Calculated properties

the first transition state in the aqueous cleavage of the Al-As bond of AlCl2(H2O)-AsH2 (a cluster model of AlAs) by water, 3 further explicit waters, in pure water, hydrolysis; at this point: H transfer by B3LYP-D4/C-PCM => Al–As(leaving group) distance 2.457 angstrom, modulus of the imaginary frequency ωi 1082 cm-1
second TS in the aqueous Al-As bond-breaking reaction between HF and the Al(OH)2(H2O)-AsH2 cluster model of AlAs, 3 further explicit waters, etchant at 1 mol/L, a path on which the metal first binds the new group; at this point: 2 H transfers by B3LYP-D4/C-PCM => Al–As(leaving group) distance 2.474 angstrom, modulus of the imaginary frequency ωi 1151 cm-1
first transition state for Al–As bond cleavage in Al(OH)2(H2O)-AsH2 (AlAs cluster model) by HBr in water, 3 further explicit waters, etchant at 1 mol/L, its parts already together, direct path with no adduct; at this point: H transfer by B3LYP-D4/C-PCM => Al–As(leaving group) distance 2.458 angstrom, modulus of the imaginary frequency ωi 1120 cm-1